* CaAu3Zn3, (0001) film, about 10 Å thick (on the ordered crystal's own axes), with Ba for the outermost Ca: HSE03 electron work function 2.4 eV
* TiAl5 (Cmmm), (100) surface, 7.9 Å film: DFT-r2SCAN electron work function 4.4 eV
* tantalum niobium carbide (Ta<sub>4</sub>NbC<sub>5</sub>) (I4/m, no. 87), (001) facet, film thickness 4.4 Å: r2SCAN+SOC electron work function 3.2 eV
* calcium gold germanide (Ca<sub>2</sub>AuGe<sub>2</sub>) (C2/m, no. 12), (010) facet, film thickness 4.4 Å: DFT-PBEsol electron work function 3.0 eV